First-principles data

According to HSE06, substitutional Cu on an Ga site with added H near the amorphous SiO2/amorphous InGaZnO4 interface (2.8 Å into the amorphous InGaZnO4 from interface 1) (remark: one site in one model; the glass itself may hold the carrier; involves a charge at which the stack's own anions bond to each other; a broken-symmetry spin state; not checked against measurements) has a (+3/+2) charge transition level above the VBM of amorphous InGaZnO4 of 0.22 eV.
At the HISS level, C on O's site near the interface of amorphous HfO2 on amorphous InGaZnO4 (0.9 Å into the amorphous InGaZnO4 from interface 1) (remark: one site in one model; one charge is only metastable; includes a wider rearrangement of the stack; the same calculation in HSE06 missed its lab check) shows a (+4/+3) charge transition level above the VBM of amorphous InGaZnO4 of 5.00 eV, a (+2/+1) charge transition level above the VBM of amorphous InGaZnO4 of 4.74 eV, a (0/-1) charge transition level above the VBM of amorphous InGaZnO4 of 6.11 eV and a (0/-2) charge transition level above the VBM of amorphous InGaZnO4 of 4.76 eV.
At the HISS level, substitutional nitrogen (N_O) near the interface in an amorphous Al2O3-on-InGaZnO4 stack, both layers amorphous (1.4 Å into the amorphous Al2O3 from interface 2, at a site bonded to 3 Al) (remark: one site in one model; one charge is only metastable; includes a wider rearrangement of the stack; not converged with the cell's size; an unsure charge correction; the same calculation in HSE06 missed its lab check) shows a (+4/+3) charge transition level above the VBM of amorphous InGaZnO4 of 3.69 eV.